crystal & theory & remark & thermal conductivity at room temperature from Allen-Feldman theory [W/m-K] & 300 K thermal diffusivity [mm²/s] \\
\hline
melt-quenched amorphous SiBN (atomic ratio Si:B:N = 41:29:30, 2.800 g/cm3) & r2SCAN+rVV10 & a learned potential made the glass; this method failed its lab check; its conductivities tend to be low & 1.01 & 0.462 \\